DFT results

Within r²SCAN-L, InSb3N2As2 (#156) is found to have a formation energy of 0.36 eV/atom.
Within OFR2, the V-Ru-Ir compound V3Ru2Ir (#12) is found to have a formation energy of -0.29 eV/atom.
the cadmium mercury zinc telluride CdHg4Zn3Te8 (#160) was studied in PET-OMat-S (machine-learned potential), where its formation energy equals -0.30 eV/atom.
the Hf-Sc-In compound Hf5Sc3In (#42) was studied in rev-vdW-DF2 (remark: doubtful: it includes the strain energy of another functional's geometry), where its formation energy equals -0.09 eV/atom.
Within r²SCAN, Al2SSe2 (#9) is found to have a formation energy of -1.09 eV/atom.
HfZr2S4Se2 (Cm) was studied in r²SCAN+D3(BJ), where its formation energy equals -1.78 eV/atom.
Within PBEsol, MgLa2 (Cmcm) is found to have a formation energy of -0.04 eV/atom.
Within r²SCAN+D4, K2TlAsCl6 (R3) is found to have a formation energy of -1.48 eV/atom.